ordered Ga1.5Al0.5NAs (Cmm2, orthorhombic) (+1% biaxial strain in the (001) plane) was studied in DFT (PBEsol), where its cell length a equals 7.185 Å, its cell parameter along the b axis equals 7.261 Å, its lattice constant c equals 5.013 Å, its mass density equals 5.258 g cm⁻³, its mean NN distance equals 2.107 Å and its distance from gallium to the closest atom in its first coordination shell equals 2.076 Å.